Ba₂AlSiP (P2₁/m) by PET-OMat-S (machine-learned potential) -> bulk modulus B0 27 GPa
TiTa₂Al₂ (P4/mbm) by HSE12 -> calculated electronic band gap 0.00 eV